Crystal	Space group	Case	Theory	Remark	Result
tetragonal Al2CuCo	P4/mmm	[001] axis strained uniaxially by +3%	LAK	-	density of states within about 0.2 eV of the Fermi level 0.292 states/eV per atom; mean Fermi velocity 6.756 10⁵ m/s; spin polarisation near the Fermi level -8.30 %; largest spin moment on one atom 0.827 μB
Heusler MnNi2Sb	-	-	PBEsol	-	density of states within about 0.2 eV of the Fermi level 0.544 states/eV per atom; mean Fermi velocity 4.596 10⁵ m/s; spin polarisation near the Fermi level -9.85 %; largest spin moment on one atom 3.479 μB
GeSiCSn	P3m1	-	rev-vdW-DF2	-	density of states within about 0.2 eV of the Fermi level 0.071 states/eV per atom
MoWRu4Co2	P-6m2	-1% biaxial strain in the (0001) plane	PBE	-	density of states within about 0.2 eV of the Fermi level 1.121 states/eV per atom; spin polarisation near the Fermi level 0.20 %; largest spin moment on one atom 1.319 μB; energy relative to the unstrained cell 4.599 meV/atom; mean in-plane stress, positive in tension -5.239 GPa
trigonal ReNbS2Se2	P3m1	-	PBE+D3(BJ)	-	density of states within about 0.2 eV of the Fermi level 0.793 states/eV per atom
rhombohedral ordered In0.8Ga0.2Bi	R3m	biaxially strained by +1.5% in the (0001) plane	PBE+D4	doubtful	density of states within about 0.2 eV of the Fermi level 0.141 states/eV per atom
trigonal HgSiBi2	P3m1	-	LDA	-	density of states within about 0.2 eV of the Fermi level 0.508 states/eV per atom; mean Fermi velocity 4.602 10⁵ m/s
tetragonal In2Zr3Ca3C2	P-4m2	-	PBEsol	-	density of states within about 0.2 eV of the Fermi level 0.379 states/eV per atom